Relaxed structures from a DFT study of the aqueous half-reaction [Ni(NH3)2(H2O)4]³⁺ + e⁻ ⇌ [Ni(NH3)2(H2O)4]²⁺

They can include metastable forms and fragments. Learned potentials proposed many of the starting structures.

A dissolved species (14 H, 2 N, 1 Ni and 4 O atoms, charge +3, doublet), relaxed in B3LYP-D4 in a continuum of water:
21
pbc="F F F"
Ni 0 0 0.001
N 1.4 1.165 0.589
H 2.304 0.79 0.281
H 1.28 2.109 0.205
H 1.39 1.214 1.614
N -1.401 -1.164 -0.588
H -1.418 -1.177 -1.613
H -1.258 -2.12 -0.242
H -2.301 -0.813 -0.242
O -0.268 -0.584 1.922
O 0.267 0.594 -1.917
O 1.379 -1.445 -0.274
O -1.384 1.437 0.283
H 1.431 -1.779 -1.188
H -1.158 -0.393 2.27
H 1.144 0.372 -2.279
H -1.304 2.202 -0.315
H -0.116 -1.531 2.094
H 0.154 1.55 -2.072
H 1.26 -2.234 0.286
H -1.401 1.807 1.184

A dissolved species (14 H, 2 N, 1 Ni and 4 O atoms, charge +3, doublet), relaxed in B3LYP-D4 in a continuum of water:
21
pbc="F F F"
Ni -0.033 0.046 0.029
N -0.169 -1.49 1.163
H -0.871 -1.287 1.884
H -0.46 -2.328 0.645
H 0.731 -1.674 1.622
N 1.219 -0.91 -1.047
H 2.043 -1.188 -0.501
H 1.516 -0.284 -1.805
H 0.791 -1.747 -1.461
O -1.3 0.981 1.179
O 0.138 1.582 -1.173
O 1.549 0.771 1.242
O -1.706 -0.581 -1.121
H -1.091 1.93 1.269
H -2.203 0.936 0.81
H 0.661 2.311 -0.788
H -0.724 1.971 -1.413
H 2.197 1.326 0.774
H 1.245 1.308 1.994
H -1.773 -0.141 -1.987
H -1.759 -1.533 -1.316

A dissolved species (14 H, 2 N, 1 Ni and 4 O atoms, charge +3, doublet), relaxed in B3LYP-D4 in a continuum of water:
21
pbc="F F F"
Ni 0.029 0.058 -0.007
N 0.21 -0.786 -1.714
H -0.698 -1.062 -2.106
H 0.811 -1.616 -1.645
H 0.653 -0.109 -2.346
N -0.795 -1.536 0.65
H -0.162 -2.341 0.577
H -1.661 -1.741 0.138
H -1.027 -1.383 1.638
O -0.205 0.883 1.751
O 1.94 -0.685 0.539
O 0.886 1.651 -0.742
O -1.818 0.946 -0.569
H 0.609 0.863 2.29
H -0.459 1.823 1.686
H 2.664 -0.056 0.373
H 2.024 -0.93 1.477
H 0.227 2.348 -0.926
H 1.542 2.047 -0.139
H -2.359 1.225 0.19
H -2.41 0.401 -1.116

A dissolved species (14 H, 2 N, 1 Ni and 4 O atoms, charge +3, doublet), relaxed in B3LYP-D4 in a continuum of water:
21
pbc="F F F"
Ni 0.003 -0.037 0.01
N -1.232 0.209 1.449
H -2.189 -0.013 1.15
H -0.977 -0.425 2.216
H -1.198 1.174 1.796
N -1.011 1.232 -0.999
H -0.555 1.334 -1.914
H -1.973 0.903 -1.143
H -1.036 2.149 -0.537
O 0.962 -1.376 1.062
O 1.216 -0.224 -1.511
O -1.198 -1.607 -0.762
O 1.253 1.485 0.802
H 1.653 -1.831 0.545
H 1.411 -1.026 1.856
H 2.134 0.026 -1.294
H 1.254 -1.133 -1.863
H -1.147 -1.706 -1.729
H -0.945 -2.475 -0.402
H 1.462 2.205 0.181
H 2.116 1.137 1.086

A dissolved species (14 H, 2 N, 1 Ni and 4 O atoms, charge +3, quartet), relaxed in B3LYP-D4 in a continuum of water:
21
pbc="F F F"
Ni 0.091 -0.106 0.032
N -1.613 0.4 -1.004
H -2.408 0.502 -0.365
H -1.481 1.281 -1.511
H -1.827 -0.341 -1.679
N -0.071 1.665 1.044
H 0.703 1.746 1.711
H -0.03 2.464 0.402
H -0.953 1.716 1.564
O 1.815 -0.707 1.027
O -0.966 -1.049 1.407
O 1.245 0.721 -1.325
O 0.276 -1.937 -0.919
H -1.02 -2.021 1.339
H 1.725 0.146 -1.95
H 2.487 -0.009 1.127
H 0.004 -1.976 -1.853
H 1.014 1.548 -1.786
H -1.834 -0.721 1.708
H 1.19 -2.271 -0.893
H 1.654 -1.051 1.924

A dissolved species with 12 outer waters (38 H, 2 N, 1 Ni and 16 O atoms, charge +3, doublet), relaxed in B3LYP-D4 in a continuum of water:
57
pbc="F F F"
Ni 0.116 -0.248 0.205
N -0.276 -1.715 1.389
H -0.994 -1.428 2.063
H -0.632 -2.543 0.885
H 0.574 -1.979 1.911
N 1.463 -1.354 -0.613
H 2.024 -1.843 0.089
H 2.095 -0.753 -1.162
H 1.027 -2.054 -1.232
O -1.288 0.853 0.927
O 0.548 1.191 -1.04
O 1.589 0.4 1.577
O -1.412 -0.941 -1.16
H -1.007 1.717 1.349
H -1.927 0.393 1.549
H 0.78 2.06 -0.598
H -0.232 1.371 -1.642
H 2.307 0.977 1.21
H 1.244 0.843 2.402
H -1.61 -0.215 -1.8
H -1.093 -1.721 -1.684
O -2.906 -0.593 2.407
H -3.617 -0.164 2.907
H -3.339 -1.13 1.698
O -1.116 1.526 -5.262
H -0.231 1.868 -5.466
H -1.157 0.668 -5.714
O -1.573 1.345 -2.605
H -1.412 1.414 -3.583
H -2.272 1.983 -2.392
O -3.524 -2.071 0.211
H -4.37 -2.066 -0.261
H -2.886 -1.583 -0.364
O -1.62 -4.076 0.156
H -1.785 -4.933 0.576
H -2.463 -3.571 0.207
O 1.359 3.464 0.098
H 1.463 4.23 -0.488
H 2.268 3.129 0.29
O 3.197 0.69 -1.955
H 2.331 1.107 -2.121
H 3.697 0.769 -2.782
O 3.539 1.917 0.459
H 3.639 1.497 -0.429
H 4.427 1.992 0.841
O 0.702 1.589 3.804
H 0.069 1.034 4.286
H 0.155 2.262 3.34
O -0.325 -3.216 -2.062
H -0.501 -3.66 -2.905
H -0.787 -3.738 -1.363
O 2.458 -2.05 2.601
H 2.541 -2.05 3.567
H 2.366 -1.106 2.352
O -0.556 3.173 1.978
H 0.144 3.454 1.337
H -1.21 3.887 2.012

A dissolved species with 12 outer waters (38 H, 2 N, 1 Ni and 16 O atoms, charge +3, doublet), relaxed in B3LYP-D4 in a continuum of water:
57
pbc="F F F"
Ni -0.776 0.091 -0.371
N 0.019 0.335 1.366
H 0.175 -0.59 1.778
H 0.928 0.798 1.278
H -0.558 0.887 2.018
N -1.608 -0.228 -2.075
H -1.066 0.188 -2.841
H -1.705 -1.24 -2.254
H -2.535 0.203 -2.05
O -2.272 -1.154 0.436
O 0.621 1.431 -1.246
O 0.476 -1.399 -0.628
O -2.042 1.578 -0.125
H 0.751 -1.542 -1.589
H -2.655 -0.781 1.258
H 1.552 1.313 -0.9
H -1.562 2.454 -0.057
H -1.954 -2.071 0.594
H 0.36 2.346 -0.971
H 0.017 -2.258 -0.349
H -2.582 1.443 0.706
O -3.264 0.846 2.116
H -4.169 1.1 2.35
H -2.667 1.288 2.767
O -1.261 2.012 3.512
H -0.911 1.742 4.374
H -0.667 2.734 3.189
O 1.08 -1.838 -3.143
H 1.038 -0.941 -3.565
H 1.967 -2.187 -3.321
O -1.365 -3.143 -2.733
H -1.777 -3.635 -3.458
H -0.483 -2.863 -3.061
O 2.811 2.556 2.2
H 2.929 2.077 1.344
H 2.943 1.884 2.886
O 0.669 0.714 -3.915
H 1.116 1.239 -4.595
H 0.813 1.18 -3.062
O -0.963 -3.48 -0.038
H -0.58 -4.315 0.328
H -1.205 -3.644 -0.977
O 0.446 3.816 2.381
H 0.593 4.679 2.797
H 1.337 3.371 2.345
O 3.035 -1.398 0.518
H 2.109 -1.492 0.207
H 2.99 -1.507 1.481
O 0.088 -5.783 0.991
H 1.056 -5.827 0.931
H -0.103 -5.9 1.935
O -0.453 3.671 -0.142
H -0.113 3.849 0.776
H -0.68 4.526 -0.537
O 3.057 1.196 -0.189
H 3.82 1.427 -0.741
H 3.175 0.243 0.07
